First-principles data

Compound	Symmetry	System	Functional	Remark	Result
oxygen	Cmcm	pressure: 3 GPa	HSE06+D3	-	computed band gap 2.1 eV
Be2CdZn2Te5	R3m	-	r2SCAN+SOC	-	mean electron effective mass 0.15 m_e
Nb3Se	Pm-3n	-	PBEsol	-	density of states within about 0.4 eV of the Fermi level 0.574 states/eV per atom; shear modulus (Hill average) 79.33 GPa; Young's modulus (Hill average) 206.9 GPa; elastic constant C11 281.2 GPa; elastic constant C12 123.9 GPa; elastic constant C44 79.76 GPa
Cs2PdTe2	Immm	-	SG4	doubtful	mean electronic relative permittivity 7.554; long-wavelength refractive index (mean over directions) 2.748
Ga2B4As3Sb3	P3m1	biaxially strained by -1% in the (0001) plane	PET-OMat-S (machine-learned potential)	-	volume 19 Å³/atom
Sr2PtZn	Amm2	-	LDA	-	formation energy -0.6 eV/atom
MgHg2Te3	P3m1	-	r2SCAN	-	lowest optical phonon at the zone centre (negative if imaginary) 18.82 cm⁻¹; lattice thermal conductivity across the c axis at 300 K 1.632 W/(m K)
arsenopyrite-type FeAsTe	-	-	MACE-MPA-0 (machine-learned potential)	-	formation energy -0.2 eV/atom
ScBiSbInO6	R3	at 8 GPa	DD-PBE0	-	computed band gap 3.9 eV
Si2Sb2TeSe5	P1	at 2 GPa	r2SCAN+D3(BJ)	-	computed smallest direct gap 0.646 eV
NaAg2ScCl6	R-3	ε_[1-100] = +1%, uniaxial	PBEsol	-	static dielectric constant 10
SnSO	P21212	-	LDA	-	density of states within about 0.4 eV of the Fermi level 0.098 states/eV per atom